Simulation summary

crystal  system  functional  remark  result
amorphous phase of In-Ga-Zn-O with 2:1:3 cation stoichiometry  Zn atom (bonded to 3 O; 3.88 Å from the defect) at interstitial H (charge -1; as H on metal; nearest metals Ga at 1.6 Å, Zn at 1.9 Å, Zn at 3.1 Å, In at 3.2 Å and In at 3.3 Å)  LAK on r2SCAN geometries  such values missed their lab check; a learned potential made the glass; usually not the lowest form at this charge; includes a lasting rearrangement of the glass  ⁶⁷Zn quadrupolar coupling constant C_Q 51.8 MHz
amorphous gallium zinc oxide with an atomic Ga:Zn ratio of 1:5  Zn atom (bonded to 4 O; 3.08 Å from the defect) at interstitial H (charge -1; as a hydroxyl; nearest metals Zn at 2.4 Å, Zn at 2.5 Å, Zn at 2.5 Å, Zn at 2.8 Å and Zn at 3.1 Å)  HSE06 on r2SCAN geometries  such values missed their lab check; a learned potential made the glass; it may ionize in a larger cell; metals trap two of the electrons, and in HSE06 such forms are almost never as stable as charge +1  ⁶⁷Zn quadrupolar coupling constant C_Q 10.8 MHz
amorphous gallium zinc oxide with an atomic Ga:Zn ratio of 1:2  Zn atom (bonded to 4 O; 2.77 Å from the defect) at interstitial H (charge +1; as a hydroxyl; nearest metals Ga at 2.4 Å, Zn at 2.5 Å, Zn at 2.6 Å, Zn at 2.8 Å and Ga at 2.9 Å)  LAK on r2SCAN geometries  such values missed their lab check; a learned potential made the glass; includes a lasting rearrangement of the glass  ⁶⁷Zn quadrupolar coupling constant C_Q 28.3 MHz
amorphous In-Ga-Zn oxide (In:Ga:Zn = 3:2:1)  Zn atom (bonded to 4 O; 3.69 Å from the defect) at interstitial H (charge -1; as a hydroxyl; nearest metals Ga at 2.3 Å, In at 2.5 Å, Ga at 2.5 Å, In at 2.6 Å and In at 2.9 Å)  HSE06 on r2SCAN geometries  such values missed their lab check; a learned potential made the glass; metals trap two of the electrons, and in HSE06 such forms are almost never as stable as charge +1; includes a lasting rearrangement of the glass  ⁶⁷Zn quadrupolar coupling constant C_Q -8.8 MHz
amorphous phase of In-Ga-Zn-O with 1:1:4 cation stoichiometry  Zn atom (bonded to 4 O and 1 H; to 4 O without the defect; 1.71 Å from the defect) at an O vacancy with one H 3.0 Å away (charge -1; as H on metal; the missing O was bonded to 1 In and 2 Zn; the metals nearest to the vacant site are In at 1.5 Å, Zn at 1.7 Å, Zn at 2.6 Å, Ga at 3.1 Å and Zn at 3.1 Å)  LAK on r2SCAN geometries  such values missed their lab check; a learned potential made the glass; metals trap two of the electrons, and in HSE06 such forms are almost never as stable as charge +1; the sign means little, as η is near 1  ⁶⁷Zn quadrupolar coupling constant C_Q -11.7 MHz
amorphous phase of In-Ga-Zn-O with 4:2:3 cation stoichiometry  Zn atom (bonded to 4 O; 3.39 Å from the defect) at an O vacancy with one H 3.7 Å away (charge -1; as H on metal; the missing O was bonded to 1 In, 1 Ga and 2 Zn; the metals nearest to the vacant site are Zn at 1.6 Å, In at 2.0 Å, In at 2.2 Å, Zn at 2.3 Å and Ga at 3.0 Å)  HSE06 on r2SCAN geometries  such values missed their lab check; a learned potential made the glass; it may ionize in a larger cell; metals trap two of the electrons, and in HSE06 such forms are almost never as stable as charge +1; the sign means little, as η is near 1  ⁶⁷Zn quadrupolar coupling constant C_Q -15.3 MHz
amorphous indium zinc oxide with an atomic In:Zn ratio of 1:5  Zn atom (bonded to 4 O; 3.64 Å from the defect) at an O vacancy (charge 0; the missing O was bonded to 1 In and 3 Zn; nearest metals Zn at 1.5 Å, Zn at 2.0 Å, Zn at 2.4 Å, In at 2.5 Å and Zn at 3.1 Å)  HSE06 on r2SCAN geometries  such values missed their lab check; a learned potential made the glass  ⁶⁷Zn quadrupolar coupling constant C_Q 20.3 MHz
amorphous indium zinc oxide with an atomic In:Zn ratio of 1:3  Zn atom (with a share of the trapped electrons; neighbours O at 1.88, 1.97 and 2.13 Å; nearest metal In at 2.50 Å; 1.91 Å from the defect) at an O vacancy with one H 3.4 Å away (charge -1; as H on metal; the missing O was bonded to 4 Zn; the metals nearest to the vacant site are In at 1.8 Å, Zn at 1.9 Å, Zn at 1.9 Å, Zn at 2.7 Å and Zn at 3.1 Å)  HSE06 on r2SCAN geometries  such values missed their lab check; a learned potential made the glass; it may ionize in a larger cell; metals trap two of the electrons, and in HSE06 such forms are almost never as stable as charge +1  ⁶⁷Zn quadrupolar coupling constant C_Q 26.2 MHz; EFG asymmetry parameter η 0.81